{"formula": "W2C", "sg": "P-31m", "case": "ruthenium interstitial migration", "xc": "r2SCAN", "net Bader charge of the Ru atom in the transition state [e]": -0.37, "Ru magnetic moment at the saddle point [μ_B]": 0.0, "V_rel (saddle point) [Å^3]": 14.9, "shortest Ru-C interatomic distance at the saddle point [Å]": 2.25, "shortest Ru-W interatomic distance at the saddle point [Å]": 2.31}
{"formula": "bare (110) face of RuAl", "case": "surface Ru atom (bonded to 6 Al and 4 Ru, and to As of the adsorbate; 0.1 Å above the adsorbate-free surface's top heavy atom) beside intact adsorbed AsH3, θ = 1.00 nm⁻²", "xc": "r²SCAN on r²SCAN+rVV10 geometries", "remark": "at best metastable, as a reacted form is lower", "net Bader charge of the ruthenium atom in the ground state [e]": -1.77, "Bader charge on Ru in the core-hole state, including the charge of the hole [e]": -1.62}
{"formula": "bare Ru(10-10)", "case": "surface Ru atom (bonded to 10 Ru; 0.7 Å below the surface's top heavy atom; one of 8 alike)", "xc": "r²SCAN on r²SCAN+rVV10 geometries", "net Bader charge of the ruthenium atom in the ground state [e]": -0.02, "Bader charge on Ru in the core-hole state, including the charge of the hole [e]": -0.32}
{"formula": "an extra Ru atom in phosphosilicate glass with one P to eight Si", "case": "charge +1, mean over cells", "xc": "r2SCAN", "remark": "the glass is a bond-switching model", "Bader charge of Ru at the transition state of migration [e]": 0.78, "total magnetic moment at the transition state of migration [μ_B]": 3, "nearest-neighbor distance of Ru at the transition state of migration [Å]": 2.19, "elastic strain energy of the glass network at the migration transition state [eV]": 0.63}
{"formula": "interstitial Ru in amorphous Y2Si2O7", "case": "charge state 0, averaged over cells", "xc": "r2SCAN", "remark": "a learned potential made the glass", "Bader charge on the ruthenium (Ru) atom before migration [e]": 0.00, "initial-state total magnetic moment for migration [μ_B]": 0, "nearest-neighbour distance of Ru in the initial state of migration [Å]": 2.08, "network deformation energy of the glass in the initial configuration of the diffusion hop [eV]": 4.77}
{"formula": "one Ru atom on a free-standing 1H-WS2 sheet with an O impurity on one S site of the upper surface", "case": "as adsorbed, incident from above", "xc": "r²SCAN+rVV10", "Bader charge on the Ru atom [e]": 0.44, "atomic moment of ruthenium by Hirshfeld analysis [μ_B]": 1.57, "M_tot [μ_B]": 2, "r_min(Ru–S) [Å]": 2.25, "r_min(Ru–O) [Å]": 2.26, "r_min(Ru–W) [Å]": 2.63}
{"formula": "one Ru atom on free-standing graphene with a six-atom hole (one ring) whose 6 rim atoms are replaced by N", "case": "where it lands", "xc": "r²SCAN+rVV10", "Bader charge on the Ru atom [e]": 0.97, "r_min(Ru–N) [Å]": 2.29}
{"formula": "interstitial Ru in amorphous Ti47N33O20", "case": "geometry-optimized from the largest cavities, site average", "xc": "r2SCAN", "remark": "a learned potential made the glass", "Bader charge of Ru at the transition state of the easiest hop [e]": -0.16, "volume enclosed by the zero-flux surfaces around Ru at the lowest-barrier hop's saddle point [Å^3]": 18.3, "magnetic moment of Ru at the saddle point of the lowest-barrier hop [μ_B]": 0.0, "d_min(Ru–X), X = any atom, at the lowest-energy-barrier saddle point [Å]": 2.06}
{"formula": "Nb2N", "sg": "P-31m", "case": "interstitial ruthenium (Ru_{i})", "xc": "r2SCAN", "Bader charge on Ru [e]": -1.12, "local magnetic moment on Ru [μ_B]": 0.0, "V_rel [Å^3]": 17.7, "shortest ruthenium-niobium distance [Å]": 2.24, "shortest ruthenium-nitrogen distance [Å]": 2.27}
{"formula": "clean Co(0001) surface", "case": "Ru atom (in C10H9Ru; bonded to 10 C) of reacted RuCp2 (split into C10H9Ru (on Co) and H (on Co)), θ = 1.19 nm⁻²", "xc": "r²SCAN on r²SCAN+rVV10 geometries", "remark": "other products may be lower", "net Bader charge of the ruthenium atom in the ground state [e]": 0.62, "Bader charge on Ru in the core-hole state, including the charge of the hole [e]": 0.36, "Bader electrons gained by the adsorbate upon core-hole creation (overestimates the charge transfer)": 0.68}
{"formula": "interstitial Ru in amorphous Ru46W28N26", "case": "geometry-optimized from the largest cavities, site average", "xc": "r2SCAN", "remark": "a learned potential made the glass", "Bader charge of Ru at the transition state of the easiest hop [e]": 0.30, "volume enclosed by the zero-flux surfaces around Ru at the lowest-barrier hop's saddle point [Å^3]": 15.2, "magnetic moment of Ru at the saddle point of the lowest-barrier hop [μ_B]": 0.0, "d_min(Ru–X), X = any atom, at the lowest-energy-barrier saddle point [Å]": 1.98}
{"formula": "an extra Ru atom in amorphous La2Si2O7", "case": "charge +2, mean over cells' lowest sites", "xc": "r2SCAN", "remark": "a learned potential made the glass", "Bader charge on the Ru atom [e]": 1.05, "M_tot [μ_B]": 2}
{"formula": "Si0.5Ge0.5(100)-2×1 with 1 ML of H (one on every dimer atom)", "case": "Ru atom (in C12H15Ru; bonded to H and 7 C, and to Si of the surface) of reacted (benzene)(1,3-cyclohexadiene)ruthenium (turned into C12H15Ru (with H from the slab, on Si)), θ = 0.82 nm⁻²", "xc": "r²SCAN on r²SCAN+rVV10 geometries", "remark": "one random arrangement of the alloy; other products may be lower", "net Bader charge of the ruthenium atom in the ground state [e]": 0.22, "Bader charge on Ru in the core-hole state, including the charge of the hole [e]": -0.05, "Bader electrons gained by the adsorbate upon core-hole creation (overestimates the charge transfer)": 0.41}
{"formula": "interstitial Ru in organosilicate glass (SiCOH) where methyl groups number one-third of the Si atoms", "case": "charge state 0, averaged over the lowest-energy site in each cell", "xc": "r2SCAN", "remark": "the glass is a bond-switching model", "Bader charge on the Ru atom [e]": 0.03, "M_tot [μ_B]": 0.7}
{"formula": "NiAl", "sg": "Pm-3m", "case": "Ru on Al's site at the antiphase boundary on (112), with a shift of 1/2[11-1]", "xc": "r2SCAN", "Bader charge of Ru at the site nearest the fault plane [e]": -1.66, "nearest-neighbour distance of Ru at the site closest to the fault plane [Å]": 2.463, "Q_Bader(Ru), far from the fault [e]": -0.86, "distance between Ru and its closest neighboring atom, far from the fault [Å]": 2.558, "relaxation volume at a bulk-like site far from the fault plane [Å^3]": 1.5}
{"formula": "an extra Ru atom in amorphous Zr2Al2O7", "case": "charge +3, mean over cells' lowest sites", "xc": "r2SCAN", "remark": "a learned potential made the glass", "Bader charge on the Ru atom [e]": 1.48, "M_tot [μ_B]": 1}
{"formula": "Ti3SiC2", "sg": "P63/mmc", "case": "Ru on C's site", "xc": "r2SCAN", "Bader charge on Ru [e]": -1.35, "local magnetic moment on Ru [μ_B]": 0.0, "V_rel [Å^3]": 17.4, "shortest ruthenium-titanium distance [Å]": 2.20, "shortest ruthenium-silicon distance [Å]": 2.65}
{"formula": "clean W(110) surface", "case": "Ru atom (bonded to 7 C, and to 3 W of the surface) of intact adsorbed (2,4-dimethylpentadienyl)(ethylcyclopentadienyl)ruthenium, θ = 0.88 nm⁻²", "xc": "r²SCAN on r²SCAN+rVV10 geometries", "remark": "partly dissociated, with a bond stretched by over 18%", "net Bader charge of the ruthenium atom in the ground state [e]": 0.16, "Bader charge on Ru in the core-hole state, including the charge of the hole [e]": -0.13, "Bader electrons gained by the adsorbate upon core-hole creation (overestimates the charge transfer)": 0.98}